## aqueous [FeCl3(OH)]⁻, tetrahedral, sextet
ωB97M-V/SMD//B3LYP-D4 with no outer waters results
lowest Fe–Cl bond order (Wiberg): 0.51
maximum Fe–Cl Wiberg bond index: 0.52
WBI(Fe–OH): 0.61